First-principles data

r2SCAN+rVV10//rev-vdW-DF2 gives the reaction H2* → 2 H* on Ni-terminated δ-Ni2Si(100) (axes b < a < c) precovered with 2.9 PF3 per nm² (supercell area of 1.05 nm²) (remark: not checked against measurements) a reaction energy (each species adsorbed separately) of 0.00 eV.
rev-vdW-DF2 gives the reaction AlHF2* → AlF2* + H* on Al/Ru-terminated RuAl(110) (remark: this method puts whole depositions too far uphill) a reaction energy (each species adsorbed separately) of 0.15 eV.
RPBE//rev-vdW-DF2 gives the reaction Al(CH3CH(CH2)CH3)(hfac)* → Al(hfac)* + CH3CH(CH2)CH3* on Al/Cu-terminated η2-CuAl(001) (axes b < c < a) (hfac: hexafluoroacetylacetonate) (remark: this method puts whole depositions too far uphill) a reaction energy (each species adsorbed separately) of 0.66 eV.
optB88-vdW//rev-vdW-DF2 gives the reaction Ir(acac)(CO)2* + O* → Ir(acac)(CO)* + CO2* on Ir(100) (acac: acetylacetonate) (remark: this method puts whole depositions too far uphill) a reaction energy (each species adsorbed separately) of 0.27 eV.
rev-vdW-DF2 gives bond scission in CH₃OH* to give CH₃* and OH* on ZrSi₂(021) with Si termination (axis convention c < a < b) (remark: not checked against measurements) a reaction energy (each species adsorbed separately) of -2.25 eV.
r2SCAN+rVV10//rev-vdW-DF2 gives the surface reaction Mo(CO)₅* → Mo(CO)₄* + CO* on tetragonal MoSi₂(110) (Mo/Si termination) (remark: this method puts whole depositions too far uphill; a pose with a barely broken bond is lower; a ligand is bound by another atom than usual) a reaction energy (each species adsorbed separately) of -1.37 eV.
RPBE//r2SCAN+rVV10 predicts that the reaction Cl* + H* → HCl(g) (recombinative desorption) at two bonded surface atoms (C-Cl and C-H) on otherwise H-terminated diamond (110) surface (1.07 nm² supercell) (remark: not checked against measurements) has a reaction energy (to the separated products) of 1.68 eV, a reaction energy (to the adsorbed products, before desorption) of 1.74 eV and a desorption energy of the gaseous product of -0.07 eV.
PBE0-D3(BJ) on r2SCAN+rVV10 geometries predicts that the reaction Si-C + H2S → Si-SH + H-C of one molecule with one Si-C bond in hydrogenated amorphous silicon carbide (SiC:H) with 42% H (modelled as Si40C44H60) (mean over 3 typical bonds) (remark: the same calculation in r2SCAN+rVV10 missed its lab check on reaction energies; the glass is a bond-switching model; many such bonds gave no path) has a reaction energy (from the free gas and the empty glass, negative if favourable) of 1.60 eV.
optB88-vdW//rev-vdW-DF2 gives the surface reaction AlHF* → AlF* + H* on aluminum-terminated D023-ZrAl₃(110) (remark: this method puts whole depositions too far uphill) a reaction energy (each species adsorbed separately) of 0.26 eV.
RPBE//r2SCAN+rVV10 predicts that the reaction O-H* + O-Cu(dmap)* → (O)2Cu* + Hdmap (later ligand exchange; following O-H* + Cu(dmap)2 → O-Cu(dmap)* + Hdmap; the grafted Cu is bonded to one O of the surface; dmap = 1-dimethylamino-2-propoxo) on a-SiO₂ surface, OH coverage 4.1 nm⁻² (1.45 nm² supercell) (remark: not checked against measurements; one patch of a glass that a learned potential made) has a reaction energy (to the separated products, at the best site found) of 1.30 eV.
RPBE//rev-vdW-DF2 gives the reaction cyclo[CH(Si)CHCHCHCH]* → (Cp)* + Si* on Co/Si-terminated CoSi2(110) (remark: not checked against measurements) a reaction energy (each species adsorbed separately) of 0.32 eV.
r2SCAN+rVV10//rev-vdW-DF2 gives the reaction Si3H8* → SiH3SiH2* + SiH3* on Si-terminated NbSi2(10-12) precovered with 3.9 N(CH3)2 per nm² (1.53 nm² cell) (remark: not checked against measurements; an adsorbed state may be short-lived; it may split as it lands; the surface itself rearranges; the layer rearranges into a higher form than its reference, and a lower one may exist) a reaction energy (each species adsorbed separately) of -1.22 eV.